amorphous SiO2 with a free OH density of 1.4 nm⁻², etch step (*O)SiF3 + HF(g) + H2O(g) → *OH + H2O(g) + SiF4(g) (HF breaking the last Si-O back bond, with H2O as the proton's relay; once the site has reacted with 2 HF), at the Si that starts bonded to F at 1.56, F at 1.57, F at 1.58 and O at 1.59 Å, whose 1.59 Å bond breaks, 1.45 nm² cell; r²SCAN+rVV10 (remark: this method missed its lab check on barriers; one patch of a glass that a learned potential made; one site of one small amorphous model; the surface is metastable, as it has a lower form); intrinsic activation barrier (referenced to the adsorbed reactants) 0.40 eV; transition state energy ETS referenced to the free reactants -1.00 eV; reverse activation barrier with respect to the adsorbed final state 0.28 eV; overall energy barrier (largest increase from any state to a subsequent one, including desorption) 1.40 eV